First-principles data

Task: estimate the HSE result for the (010) surface of Pd3Sb2 (Ibam) (5.4 Å film).
Answer: WF 4.27 eV

Q: What does r2SCAN+D3(BJ) give for AgAlSiTe₄ (I-4) (remark: doubtful: it includes the strain energy of another functional's geometry)?
A: The formation energy per atom is -0.27 eV/atom.